Relaxed structures from a DFT study of Pd on Al's site in Ga7AlAs8 (F-43m)

They can include metastable forms and reference structures, such as a clean host or a free molecule. Learned potentials proposed many of the starting structures, and made any amorphous part.

A periodic cell (Al7As64Ga56Pd, atomic moments summing to 0.7 μB), relaxed in r2SCAN:
128
Lattice="-11.3396 0 11.3396 0 11.3396 11.3396 -11.3396 11.3396 0" pbc="T T T"
Ga -5.667 5.671 0.004
As -1.408 1.414 1.42
As -4.25 4.25 1.419
As -7.086 7.085 1.423
As -9.918 9.92 1.409
Ga -5.67 2.834 2.836
Ga -8.51 5.67 2.84
Ga -2.83 5.668 2.836
Ga -11.34 8.509 2.833
As -4.247 1.414 4.249
As -4.25 7.088 4.25
As -9.909 12.764 4.248
As -7.084 4.256 4.253
As -1.407 4.251 4.252
As -9.929 7.089 4.253
As -12.76 9.918 4.252
As -7.087 9.926 4.255
Ga -8.508 2.841 5.667
Ga -2.83 2.835 5.667
Al -5.67 5.677 5.666
Ga -8.51 8.509 5.669
Al -11.339 11.348 5.664
As -7.087 1.419 7.081
As -9.933 4.256 7.082
As -4.252 4.256 7.077
As -12.79 7.074 7.089
As -7.089 7.091 7.081
As -1.412 7.084 7.079
As -15.588 9.929 7.089
As -9.932 9.928 7.079
As -4.254 9.927 7.082
As -12.75 12.759 7.085
As -7.074 12.783 7.09
As -9.905 15.59 7.077
Ga -5.666 2.838 8.498
Ga -14.161 5.627 8.545
Ga -8.51 5.673 8.497
Ga -2.832 5.668 8.498
Ga -16.98 8.49 8.509
Ga -11.356 8.5 8.487
Ga -5.673 8.51 8.499
Ga -14.169 11.343 8.505
Ga -8.504 11.346 8.489
Ga -11.33 14.174 8.502
Ga -5.623 14.153 8.536
As -9.917 1.409 9.909
As -7.09 4.254 9.913
As -15.574 7.083 9.939
As -9.935 7.089 9.905
As -4.25 7.092 9.912
As -18.42 9.919 9.92
As -12.759 9.921 9.923
As -7.086 9.935 9.913
As -1.397 9.916 9.908
As -4.232 12.729 9.948
As -15.589 12.761 9.919
As -9.922 12.755 9.923
As -12.751 15.594 9.918
As -7.072 15.572 9.935
As -9.896 18.421 9.903
As -12.725 4.244 9.954
Ga -11.334 0.002 11.333
Ga -14.164 2.833 11.342
Ga -8.509 2.835 11.331
Al -11.337 5.678 11.34
Ga -5.676 5.681 11.328
Ga -19.834 8.501 11.336
Ga -8.514 8.51 11.313
Ga -2.832 8.513 11.325
Al -17.002 11.346 11.335
Ga -11.343 11.338 11.342
Al -5.674 11.346 11.338
Ga -14.174 14.178 11.336
Al -11.34 17.003 11.336
Ga -14.172 8.51 11.356
Ga -8.516 14.173 11.351
As -9.939 4.25 12.726
As -7.106 7.097 12.73
As -4.246 9.94 12.728
As -18.434 12.755 12.746
As -15.607 15.595 12.746
As -12.753 7.088 12.764
As -15.596 9.935 12.763
As -9.923 9.921 12.754
As -12.764 12.761 12.76
As -7.091 12.758 12.758
As -9.937 15.597 12.764
As -12.771 18.435 12.763
Ga -8.514 5.648 14.135
Ga -5.687 8.536 14.12
Ga -17.008 8.509 14.177
Ga -11.339 8.507 14.181
Ga -19.843 11.34 14.171
Ga -14.182 11.351 14.189
Ga -8.52 11.352 14.175
Ga -22.665 14.177 14.168
Ga -17.031 14.192 14.175
Ga -11.366 14.188 14.187
Ga -14.227 17.01 14.194
Ga -14.17 22.674 14.168
As -9.91 7.081 15.576
As -12.757 9.931 15.599
As -7.091 9.936 15.572
As -15.606 12.786 15.603
As -9.936 12.771 15.594
As -12.795 15.607 15.611
As -18.425 15.673 15.556
As -15.695 18.477 15.571
Ga -14.174 8.507 17.007
Al -11.337 11.344 17.009
Ga -5.67 11.337 17.004
Ga -17.014 11.352 17.012
Ga -19.802 14.206 16.983
Ga -22.663 17.012 17.003
Pd -16.955 16.975 17.003
Ga -11.357 17.019 17.012
Ga -19.8 19.811 16.988
Ga -14.211 19.822 17
Ga -14.222 14.209 17.054
As -9.903 9.909 18.408
As -12.761 12.761 18.427
As -18.344 18.409 18.387
As -15.61 15.625 18.515
Ga -14.167 11.337 19.841
Ga -11.345 14.174 19.844
Ga -19.789 16.976 19.819
Ga -22.661 19.838 19.826
Ga -19.838 22.668 19.834

A periodic cell (Al7As64Ga56Pd, charge -1, atomic moments summing to 1.3 μB), relaxed in r2SCAN:
128
Lattice="-11.3396 0 11.3396 0 11.3396 11.3396 -11.3396 11.3396 0" pbc="T T T"
Ga -2.823 2.827 0.004
As -1.415 1.406 1.423
As -4.247 4.252 1.416
As -7.084 7.093 1.416
As -9.919 9.919 1.417
Ga -8.505 5.672 2.832
As -1.412 4.255 4.249
As -9.933 12.749 4.25
As -4.255 1.412 4.252
As -7.086 4.254 4.252
As -9.922 7.09 4.253
As -4.25 7.09 4.253
As -12.749 9.926 4.254
As -7.085 9.935 4.252
Ga -2.832 2.834 5.665
Al -5.668 5.673 5.667
Ga -8.503 8.513 5.669
Al -11.34 11.34 5.666
As -7.084 1.411 7.081
As -9.924 4.254 7.086
As -4.252 4.255 7.084
As -12.764 7.091 7.093
As -7.084 7.089 7.085
As -1.411 7.094 7.083
As -15.588 9.909 7.082
As -9.914 9.938 7.085
As -4.248 9.935 7.087
As -12.754 12.757 7.083
As -7.071 12.796 7.077
As -9.914 15.598 7.081
Ga -11.334 2.828 8.511
Ga -5.669 2.833 8.502
Ga -14.155 5.641 8.523
Ga -8.509 5.675 8.504
Ga -2.831 5.675 8.502
Ga -11.338 8.512 8.492
Ga -5.668 8.515 8.501
Ga -14.178 11.335 8.496
Ga -8.488 11.368 8.486
Ga -11.335 14.182 8.496
As -9.91 1.408 9.918
As -12.734 4.246 9.943
As -7.085 4.257 9.919
As -15.582 7.087 9.918
As -9.927 7.097 9.921
As -4.254 7.091 9.92
As -18.415 9.914 9.915
As -12.758 9.923 9.922
As -7.085 9.94 9.912
As -1.411 9.916 9.924
As -4.241 12.744 9.941
As -15.591 12.755 9.921
As -9.917 12.765 9.919
As -12.754 15.596 9.921
As -7.079 15.595 9.915
As -9.915 18.422 9.917
Ga -17.005 5.674 11.333
Al -11.336 5.671 11.337
Ga -5.672 5.678 11.347
Ga -14.184 8.51 11.344
Ga -8.497 8.514 11.328
Ga -22.673 11.337 11.338
Al -17.012 11.339 11.333
Ga -11.34 11.346 11.336
Al -5.665 11.339 11.34
Ga -19.842 14.173 11.338
Ga -14.181 14.184 11.34
Ga -8.496 14.184 11.338
Al -11.335 17.014 11.335
Ga -14.171 19.844 11.345
As -9.938 4.249 12.736
As -4.253 9.927 12.749
As -18.423 12.754 12.747
As -12.751 7.093 12.752
As -7.096 7.097 12.755
As -15.592 9.94 12.763
As -9.924 9.926 12.752
As -12.76 12.763 12.757
As -7.085 12.754 12.753
As -15.593 15.601 12.764
As -9.925 15.594 12.756
As -12.752 18.422 12.752
Ga -8.516 5.645 14.153
Ga -14.169 5.675 14.17
Ga -17.007 8.514 14.175
Ga -11.344 8.513 14.18
Ga -19.847 11.349 14.169
Ga -8.502 11.338 14.176
Ga -14.191 11.369 14.191
Ga -22.674 14.17 14.169
Ga -17.049 14.211 14.187
Ga -11.348 14.184 14.182
Ga -5.669 14.173 14.171
Ga -14.2 17.043 14.197
Ga -16.985 19.828 14.179
Ga -11.345 19.846 14.172
Ga -14.173 22.667 14.175
As -9.915 7.091 15.576
As -12.761 9.941 15.591
As -7.086 9.909 15.581
As -15.604 12.802 15.604
As -9.926 12.755 15.59
As -18.463 15.629 15.578
As -12.773 15.601 15.595
As -15.626 18.424 15.62
Ga -11.327 5.678 17.002
Ga -14.172 8.515 17.008
Al -11.332 11.337 17.014
Ga -17.007 11.363 17.008
Ga -19.837 14.196 16.975
Ga -8.507 14.172 17.007
Pd -16.987 16.935 16.998
Ga -11.351 17.015 17.01
Ga -19.816 19.815 17.018
Ga -14.186 19.826 16.984
Ga -17.01 22.661 17.004
Ga -14.186 14.205 17.058
As -9.913 9.914 18.415
As -12.743 12.751 18.429
As -18.384 18.387 18.381
As -15.573 15.618 18.472
Ga -16.963 14.189 19.849
Ga -19.816 17.026 19.819
Ga -22.665 19.847 19.844
Ga -17.02 19.813 19.817
Ga -19.838 22.664 19.839
Ga -14.162 11.345 19.852
Ga -19.843 19.847 22.669

A periodic cell (Al7As64Ga56Pd, charge +1), relaxed in r2SCAN:
128
Lattice="-11.3396 0 11.3396 0 11.3396 11.3396 -11.3396 11.3396 0" pbc="T T T"
Ga -2.831 2.838 0.006
Ga -5.661 5.672 0.011
As -1.411 1.413 1.415
As -4.246 4.252 1.424
As -7.079 7.092 1.423
As -9.915 9.922 1.413
Ga -5.668 2.835 2.839
Ga -8.496 5.671 2.839
Ga -11.333 8.502 2.833
As -1.418 4.251 4.248
As -12.747 9.925 4.243
As -9.923 12.759 4.242
As -4.248 1.414 4.25
As -7.08 4.256 4.255
As -9.913 7.093 4.254
As -4.25 7.094 4.251
As -7.081 9.936 4.251
Ga -8.497 2.836 5.665
Ga -2.836 2.835 5.669
Ga -11.331 5.675 5.669
Al -5.665 5.676 5.665
Ga -8.496 8.516 5.668
Al -11.335 11.342 5.675
As -7.082 1.413 7.081
As -9.913 4.256 7.082
As -4.253 4.256 7.079
As -12.749 7.09 7.086
As -7.08 7.094 7.078
As -1.417 7.093 7.078
As -15.587 9.915 7.079
As -9.916 9.931 7.082
As -4.249 9.935 7.079
As -12.756 12.756 7.079
As -7.082 12.771 7.084
As -9.925 15.594 7.08
Ga -11.329 2.838 8.497
Ga -5.664 2.835 8.495
Ga -14.155 5.687 8.522
Ga -8.497 5.679 8.495
Ga -2.835 5.672 8.493
Ga -11.33 8.519 8.503
Ga -5.669 8.515 8.493
Ga -14.171 11.344 8.502
Ga -8.504 11.351 8.501
Ga -11.347 14.177 8.501
Ga -5.672 14.181 8.515
Ga -8.496 16.991 8.503
As -9.915 1.41 9.913
As -12.74 4.243 9.931
As -7.083 4.255 9.91
As -15.58 7.089 9.936
As -9.917 7.093 9.913
As -4.251 7.094 9.908
As -18.422 9.911 9.912
As -12.751 9.931 9.92
As -7.083 9.931 9.913
As -1.409 9.924 9.914
As -15.594 12.756 9.916
As -9.919 12.769 9.917
As -4.239 12.755 9.93
As -12.757 15.601 9.915
As -7.081 15.591 9.937
As -9.913 18.429 9.916
Ga -8.498 2.837 11.326
Al -11.333 5.693 11.334
Ga -5.668 5.676 11.323
Ga -19.834 8.499 11.337
Ga -8.507 8.521 11.323
Ga -2.832 8.502 11.33
Ga -22.672 11.338 11.335
Al -17 11.338 11.332
Al -5.678 11.342 11.335
Ga -11.337 11.355 11.336
Ga -14.173 14.179 11.326
Al -11.331 17.002 11.332
Ga -14.163 8.523 11.35
Ga -8.506 14.173 11.353
As -9.927 4.244 12.74
As -7.086 7.093 12.739
As -4.241 9.928 12.742
As -18.427 12.762 12.747
As -15.591 15.603 12.746
As -12.744 18.434 12.742
As -12.753 7.091 12.755
As -15.588 9.935 12.758
As -9.921 9.93 12.751
As -12.755 12.771 12.753
As -7.079 12.756 12.76
As -9.919 15.6 12.761
Ga -11.34 2.838 14.172
Ga -14.171 5.678 14.176
Ga -8.514 5.689 14.151
Ga -17.001 8.516 14.176
Ga -11.345 8.52 14.166
Ga -5.67 8.504 14.161
Ga -19.837 11.348 14.17
Ga -8.505 11.344 14.171
Ga -14.169 11.355 14.172
Ga -17.005 14.199 14.171
Ga -11.333 14.178 14.176
Ga -14.173 17.016 14.167
Ga -14.173 22.676 14.174
As -9.927 7.087 15.582
As -12.754 9.934 15.59
As -7.078 9.916 15.585
As -15.591 12.777 15.589
As -9.918 12.757 15.594
As -18.435 15.622 15.589
As -12.755 15.604 15.591
As -15.601 18.425 15.587
Ga -11.344 5.672 17.003
Ga -14.173 8.515 17.001
Al -11.332 11.339 17.002
Ga -17.004 11.358 17.005
Ga -19.84 14.189 17.007
Ga -14.182 14.202 17.007
Pd -16.982 16.99 16.991
Ga -19.822 19.82 16.99
Ga -14.173 19.837 17.006
Ga -17.005 22.675 17.005
As -9.908 9.908 18.42
As -12.751 12.764 18.427
As -18.394 18.376 18.408
As -15.6 15.618 18.453
Ga -14.17 11.346 19.838
Ga -22.671 19.839 19.835
Ga -16.987 19.824 19.834
Ga -19.833 22.668 19.833

A periodic cell (Al7As64Ga56Pd, charge -3), relaxed in r2SCAN:
128
Lattice="-11.3396 0 11.3396 0 11.3396 11.3396 -11.3396 11.3396 0" pbc="T T T"
As -1.419 1.42 1.418
As -4.251 4.253 1.404
As -7.089 7.091 1.403
As -9.922 9.923 1.418
Ga -5.663 2.832 2.831
Ga -8.508 5.678 2.83
Ga -2.832 5.663 2.831
Ga -5.677 8.509 2.831
As -7.089 9.938 4.249
As -4.253 1.406 4.252
As -7.089 4.252 4.252
As -1.404 4.252 4.251
As -9.934 7.089 4.251
As -4.254 7.088 4.253
As -12.742 9.939 4.256
As -9.937 12.744 4.258
Ga -8.509 2.83 5.677
Ga -2.831 2.832 5.663
Al -5.669 5.668 5.669
Ga -8.506 8.509 5.662
Ga -2.831 8.509 5.677
Al -11.339 11.34 5.66
As -7.087 1.403 7.087
As -9.936 4.252 7.087
As -4.252 4.251 7.09
As -12.789 7.083 7.083
As -7.086 7.087 7.086
As -1.403 7.09 7.089
As -15.595 9.886 7.083
As -9.922 9.923 7.087
As -4.25 9.938 7.089
As -12.757 12.755 7.087
As -7.083 12.79 7.083
As -9.889 15.595 7.085
Ga -5.677 2.83 8.509
Ga -8.507 5.662 8.508
Ga -2.83 5.678 8.508
Ga -11.354 8.486 8.485
Ga -5.662 8.509 8.506
Ga -14.193 11.322 8.486
Ga -8.486 11.354 8.486
Ga -11.325 14.191 8.487
As -9.921 1.421 9.92
As -12.743 4.258 9.935
As -7.087 4.252 9.936
As -15.595 7.082 9.889
As -9.922 7.087 9.922
As -4.251 7.089 9.934
As -18.422 9.936 9.933
As -12.761 9.916 9.919
As -7.087 9.922 9.922
As -1.419 9.923 9.922
As -4.258 12.745 9.936
As -15.591 12.754 9.923
As -9.919 12.759 9.919
As -12.756 15.592 9.923
As -7.085 15.595 9.889
As -9.935 18.421 9.934
Ga -11.339 0.004 11.339
Al -11.339 5.661 11.339
Ga -14.194 8.485 11.325
Al -17.02 11.339 11.338
Ga -11.338 11.336 11.339
Al -5.661 11.34 11.338
Ga -8.486 14.191 11.325
Al -11.338 17.019 11.338
Ga -8.485 8.486 11.354
Ga -19.854 14.165 11.353
Ga -14.191 14.191 11.354
Ga -17.006 17.009 11.372
Ga -14.164 19.855 11.353
As -9.936 4.258 12.743
As -4.256 9.939 12.742
As -18.419 12.745 12.742
As -12.742 18.421 12.742
As -12.756 7.087 12.756
As -7.083 7.082 12.79
As -15.592 9.924 12.756
As -9.919 9.916 12.761
As -12.76 12.758 12.76
As -7.087 12.755 12.757
As -15.593 15.594 12.791
As -9.922 15.592 12.756
Ga -11.325 8.485 14.194
Ga -8.486 11.322 14.193
Ga -19.854 11.357 14.163
Ga -14.193 11.354 14.193
Ga -22.666 14.166 14.164
Ga -17.084 14.206 14.206
Ga -11.353 14.191 14.192
Ga -19.813 16.934 14.205
Ga -14.203 17.086 14.203
Ga -16.933 19.814 14.202
Ga -11.353 19.855 14.164
Ga -14.165 22.668 14.165
As -9.889 7.082 15.596
As -12.756 9.923 15.592
As -7.082 9.886 15.596
As -15.595 12.792 15.596
As -9.923 12.754 15.592
As -18.392 15.63 15.631
As -12.791 15.595 15.593
As -15.626 18.395 15.627
Ga -19.815 14.204 16.935
Ga -14.201 19.815 16.933
Al -11.339 11.339 17.02
Ga -17.008 11.372 17.008
Ga -22.647 17.01 17.011
Pd -17.003 17.008 17.002
Ga -11.372 17.009 17.006
Ga -17.009 22.645 17.009
Ga -14.205 14.207 17.084
Ga -19.812 19.81 17.085
As -9.934 9.936 18.422
As -12.742 12.745 18.419
As -15.631 15.631 18.389
As -18.385 18.384 18.385
Ga -16.935 14.205 19.813
Ga -14.205 16.934 19.812
Ga -19.813 17.084 19.813
Ga -17.085 19.81 19.812
Ga -14.164 11.357 19.853
Ga -11.353 14.166 19.853
Ga -22.665 19.857 19.855
Ga -19.855 22.667 19.854
Ga -17.011 17.01 22.646
Ga -14.164 14.166 22.665
Ga -19.855 19.857 22.664

A periodic cell (Al7As64Ga56Pd, charge -2, atomic moments summing to 0.7 μB), relaxed in r2SCAN:
128
Lattice="-11.3396 0 11.3396 0 11.3396 11.3396 -11.3396 11.3396 0" pbc="T T T"
As -1.417 1.412 1.421
As -4.248 4.257 1.41
As -7.084 7.087 1.409
As -9.929 9.913 1.422
Ga -8.513 11.341 2.827
As -4.252 1.419 4.253
As -7.088 4.255 4.251
As -1.404 4.257 4.251
As -9.933 7.086 4.254
As -4.25 7.086 4.252
As -12.766 9.919 4.262
As -7.087 9.925 4.251
As -9.925 12.751 4.255
Al -5.668 5.669 5.669
Ga -8.511 8.507 5.668
Al -11.34 11.335 5.658
Ga -14.164 14.176 5.666
As -7.088 1.417 7.086
As -9.934 4.255 7.088
As -4.249 4.254 7.087
As -12.786 7.085 7.089
As -7.087 7.085 7.086
As -1.403 7.086 7.082
As -15.596 9.913 7.093
As -9.926 9.928 7.088
As -4.251 9.925 7.085
As -12.742 12.762 7.084
As -7.076 12.782 7.08
As -9.874 15.607 7.074
Ga -8.513 5.67 8.508
Ga -11.353 8.497 8.492
Ga -5.669 8.508 8.507
Ga -14.178 11.344 8.491
Ga -2.826 11.34 8.512
Ga -8.49 11.355 8.487
Ga -17.011 14.174 8.509
Ga -11.311 14.198 8.482
Ga -14.166 17.014 8.506
As -9.925 1.418 9.921
As -12.748 4.25 9.934
As -7.09 4.255 9.927
As -15.593 7.092 9.895
As -9.931 7.091 9.925
As -4.255 7.085 9.927
As -18.431 9.945 9.943
As -12.758 9.928 9.921
As -7.089 9.93 9.922
As -1.419 9.913 9.926
As -4.25 12.745 9.934
As -15.59 12.758 9.926
As -9.915 12.766 9.916
As -12.744 15.594 9.918
As -7.073 15.603 9.887
As -9.927 18.422 9.929
Al -11.339 5.66 11.338
Ga -14.181 8.493 11.329
Ga -8.498 8.5 11.343
Al -17.014 11.338 11.338
Ga -11.337 11.347 11.338
Al -5.661 11.336 11.341
Ga -19.85 14.166 11.344
Ga -14.181 14.192 11.343
Ga -8.486 14.198 11.32
Ga -2.828 14.166 11.336
Al -11.34 17.023 11.34
Ga -11.339 22.673 11.339
Ga -17.012 17.01 11.36
Ga -14.172 19.842 11.353
As -9.932 4.25 12.745
As -18.431 12.732 12.734
As -7.085 12.761 12.746
As -9.924 15.594 12.75
As -12.745 7.09 12.752
As -7.092 7.09 12.772
As -15.587 9.924 12.751
As -9.919 9.928 12.758
As -4.258 9.924 12.758
As -12.76 12.763 12.758
As -15.598 15.588 12.773
As -12.761 18.414 12.757
Ga -14.165 5.671 14.169
Ga -17.008 8.508 14.168
Ga -11.319 8.491 14.187
Ga -14.183 11.346 14.185
Ga -8.495 11.345 14.181
Ga -22.67 14.166 14.169
Ga -17.059 14.167 14.169
Ga -11.353 14.194 14.184
Ga -5.667 14.176 14.167
Ga -19.819 16.955 14.186
Ga -8.51 17.013 14.169
Ga -14.219 17.051 14.208
Ga -16.979 19.822 14.203
Ga -11.359 19.842 14.171
Ga -14.173 22.67 14.174
As -9.88 7.088 15.595
As -12.747 9.924 15.588
As -7.091 9.915 15.594
As -15.592 12.774 15.589
As -9.931 12.759 15.591
As -18.37 15.606 15.568
As -12.788 15.591 15.598
As -15.658 18.377 15.632
Ga -19.795 14.209 16.945
Ga -14.165 8.508 17.009
Al -11.338 11.338 17.018
Ga -17.006 11.357 17.005
Ga -8.513 14.175 17.011
Ga -22.644 17.014 17.003
Pd -17.045 16.988 17.035
Ga -11.369 17.01 17.01
Ga -14.224 19.809 16.972
Ga -17.009 22.666 17.008
Ga -14.189 14.178 17.064
Ga -19.821 19.841 17.07
As -9.935 9.94 18.428
As -12.742 12.737 18.428
As -15.595 15.607 18.392
As -18.387 18.455 18.41
Ga -16.947 14.197 19.817
Ga -11.35 14.166 19.849
Ga -14.197 16.954 19.826
Ga -19.797 17.082 19.808
Ga -17.065 19.851 19.842
Ga -19.849 22.676 19.849
Ga -22.666 19.847 19.85
Ga -17.003 17.014 22.654
Ga -19.852 19.847 22.67

A periodic cell (Al7As64Ga56Pd, atomic moments summing to 0.7 μB), relaxed in r2SCAN:
128
Lattice="-11.3396 0 11.3396 0 11.3396 11.3396 -11.3396 11.3396 0" pbc="T T T"
Ga -2.831 2.833 0.004
Ga -5.665 5.669 0.003
Ga -8.501 8.502 0
As -1.41 1.418 1.416
As -4.248 4.251 1.422
As -7.083 7.085 1.422
As -9.921 9.922 1.419
Ga -2.831 0.001 2.831
Ga -5.671 2.836 2.835
Ga -8.509 5.671 2.838
As -4.248 1.418 4.249
As -1.409 4.254 4.25
As -7.087 4.255 4.253
As -9.931 7.089 4.256
As -4.251 7.087 4.254
As -12.764 9.921 4.25
As -7.085 9.927 4.256
As -9.918 12.76 4.25
Ga -2.829 2.837 5.666
Al -5.67 5.672 5.667
Ga -8.509 8.51 5.669
Al -11.34 11.34 5.669
As -7.088 1.42 7.081
As -9.931 4.256 7.084
As -4.25 4.255 7.08
As -12.775 7.085 7.089
As -7.087 7.09 7.079
As -1.41 7.087 7.078
As -15.596 9.919 7.083
As -9.93 9.926 7.085
As -4.254 9.928 7.082
As -12.75 12.76 7.082
As -7.083 12.768 7.092
As -9.897 15.599 7.078
Ga -5.668 2.838 8.498
Ga -8.509 5.676 8.496
Ga -2.832 5.672 8.497
Ga -17.011 8.503 8.511
Ga -11.351 8.508 8.499
Ga -5.674 8.51 8.498
Ga -14.176 11.345 8.497
Ga -8.508 11.344 8.499
Ga -11.329 14.184 8.494
Ga -5.657 14.17 8.521
As -9.924 1.417 9.916
As -12.746 4.247 9.936
As -7.092 4.255 9.912
As -15.588 7.091 9.931
As -9.929 7.091 9.913
As -4.253 7.092 9.913
As -18.429 9.925 9.925
As -12.761 9.93 9.921
As -7.09 9.929 9.916
As -1.411 9.922 9.914
As -4.243 12.742 9.939
As -15.594 12.758 9.917
As -9.922 12.764 9.92
As -12.749 15.598 9.915
As -7.083 15.59 9.925
As -9.914 18.428 9.919
Ga -8.503 2.832 11.332
Al -11.338 5.685 11.338
Ga -5.673 5.673 11.329
Ga -14.171 8.511 11.349
Ga -8.513 8.512 11.325
Ga -2.83 8.504 11.332
Ga -22.675 11.337 11.336
Al -17.005 11.336 11.332
Ga -11.343 11.348 11.339
Al -5.681 11.338 11.34
Ga -14.177 14.184 11.328
Ga -8.508 14.18 11.347
Al -11.335 17.015 11.334
As -9.928 4.247 12.741
As -7.091 7.095 12.739
As -4.242 9.933 12.742
As -18.428 12.746 12.74
As -15.597 15.595 12.749
As -12.755 18.428 12.748
As -12.752 7.091 12.762
As -15.591 9.929 12.759
As -9.922 9.929 12.752
As -12.764 12.767 12.755
As -7.088 12.758 12.757
As -9.931 15.597 12.759
Ga -14.17 5.672 14.176
Ga -8.498 5.666 14.158
Ga -17.006 8.509 14.177
Ga -11.332 8.508 14.177
Ga -5.673 8.515 14.155
Ga -19.841 11.343 14.174
Ga -14.175 11.346 14.18
Ga -8.509 11.347 14.176
Ga -22.672 14.175 14.172
Ga -17.022 14.176 14.162
Ga -11.352 14.184 14.182
Ga -14.195 17.023 14.174
Ga -11.348 19.844 14.173
As -9.904 7.085 15.587
As -12.751 9.925 15.592
As -7.085 9.922 15.587
As -15.594 12.77 15.589
As -9.929 12.761 15.593
As -18.403 15.61 15.564
As -12.78 15.598 15.595
As -15.63 18.422 15.573
Ga -14.172 8.509 17.006
Al -11.333 11.335 17.01
Ga -5.67 11.341 17.004
Ga -17.009 11.354 17.008
Ga -19.813 14.196 16.994
Ga -14.199 14.193 17.031
Ga -8.51 14.18 17.006
Ga -22.664 17.011 17.003
Pd -16.99 16.987 16.994
Ga -11.357 17.012 17.009
Ga -19.813 19.824 17.016
Ga -14.204 19.825 17
As -9.91 9.915 18.421
As -12.754 12.753 18.421
As -18.378 18.41 18.42
As -15.612 15.602 18.451
Ga -14.171 11.341 19.84
Ga -8.502 11.336 19.839
Ga -11.345 14.173 19.84
Ga -19.817 17.021 19.836
Ga -22.667 19.841 19.837
Ga -14.182 17 19.858

A periodic cell (Al3As32Ga28Pd, charge +1), relaxed in HSE06:
64
Lattice="0 11.3396 0 -11.3396 0 0 0 0 11.3396" pbc="T T T"
Ga -8.509 2.826 0.012
Ga -5.676 5.659 0
As -7.081 1.431 1.439
As -1.411 1.425 1.411
As -9.904 4.254 1.438
As -4.237 4.274 1.42
As -7.061 7.098 1.42
As -1.388 7.1 1.389
As -9.911 9.926 1.411
As -4.236 9.947 1.389
Ga -2.817 0 2.82
Ga -11.338 2.839 2.839
Ga -2.815 5.723 2.812
Ga -11.334 8.518 2.82
Ga -5.612 8.519 2.813
Ga -8.497 11.337 2.84
Ga -5.622 2.868 2.858
Ga -8.468 5.713 2.858
As -9.924 1.412 4.246
As -1.424 4.275 4.238
As -4.241 7.092 4.224
As -7.06 9.911 4.238
As -1.394 9.941 4.238
As -4.253 1.399 4.252
As -9.935 7.083 4.253
As -7.088 4.248 4.355
Ga -2.865 2.872 5.625
Ga -8.463 8.471 5.626
Ga -2.825 8.51 5.609
Al -11.335 0.001 5.652
Ga -8.527 2.81 5.699
Pd -5.642 5.696 5.65
Ga -0.001 5.659 5.675
Ga -5.677 11.335 5.676
As -7.097 1.4 7.095
As -1.439 1.433 7.078
As -9.937 4.24 7.096
As -4.368 4.241 7.101
As -7.098 6.965 7.104
As -1.424 7.097 7.059
As -9.904 9.897 7.078
As -4.24 9.91 7.059
Ga -5.703 2.801 8.538
Ga -0.011 2.828 8.504
Ga -8.538 5.632 8.541
Ga -2.861 5.713 8.469
Ga -5.625 8.474 8.469
Ga 0.001 8.498 8.494
Ga -8.506 11.324 8.504
Ga -2.839 11.337 8.494
As -9.923 1.411 9.92
As -4.245 1.407 9.928
As -7.099 4.237 9.941
As -1.438 4.255 9.901
As -9.931 7.092 9.929
As -4.252 7.085 9.938
As -7.081 9.898 9.902
As -1.411 9.926 9.908
Ga -11.336 0.001 11.335
Al -5.654 0.001 11.335
Ga -2.837 2.839 11.337
Al -11.335 5.681 11.335
Ga -8.497 8.499 11.338
Ga -2.817 8.519 11.335

A periodic cell (Al3As32Ga28Pd, net moment 1 μB), relaxed in HSE06:
64
Lattice="0 11.3396 0 -11.3396 0 0 0 0 11.3396" pbc="T T T"
Ga -8.519 2.827 0.009
Ga -5.67 5.664 0.004
Ga -2.813 8.518 0.002
As -7.093 1.41 1.413
As -1.41 1.428 1.409
As -9.912 4.259 1.434
As -4.239 4.264 1.421
As -7.071 7.097 1.419
As -1.387 7.096 1.4
As -9.915 9.922 1.414
As -4.23 9.957 1.387
Ga -2.816 0.005 2.826
Ga -5.658 2.834 2.821
Ga -0.004 2.842 2.843
Ga -2.84 5.732 2.82
Ga -11.324 8.507 2.834
Ga -5.614 8.527 2.802
Ga -8.504 11.336 2.842
Ga -8.452 5.675 2.86
As -4.257 1.407 4.243
As -1.434 4.279 4.238
As -4.259 7.111 4.218
As -7.062 9.911 4.239
As -1.395 9.935 4.244
As -9.93 1.412 4.252
As -7.041 4.217 4.304
As -9.907 7.074 4.258
Ga -2.891 2.886 5.635
Ga -2.844 8.505 5.606
Al 0 0.003 5.655
Ga -8.501 2.825 5.661
Pd -5.639 5.688 5.658
Ga -0.001 5.665 5.673
Ga -8.439 8.459 5.654
Ga -5.671 11.335 5.674
As -7.099 1.403 7.089
As -1.439 1.444 7.072
As -4.378 4.244 7.12
As -9.911 4.253 7.081
As -7.035 7.012 7.139
As -1.431 7.098 7.062
As -9.904 9.898 7.071
As -4.241 9.913 7.07
Ga -2.837 0.003 8.489
Ga -5.708 2.798 8.544
Ga -0.004 2.848 8.487
Ga -8.508 5.662 8.524
Ga -2.879 5.704 8.469
Ga -5.648 8.509 8.507
Ga 0.001 8.496 8.492
Ga -8.512 11.329 8.501
As -9.933 1.419 9.911
As -4.243 1.405 9.928
As -7.102 4.244 9.945
As -1.435 4.262 9.896
As -9.932 7.085 9.925
As -4.248 7.098 9.943
As -7.087 9.925 9.921
As -1.41 9.927 9.906
Ga -11.337 0 11.335
Al -5.661 0.004 11.334
Ga -2.837 2.844 11.332
Al 0.001 5.677 11.333
Ga -8.503 8.499 11.334
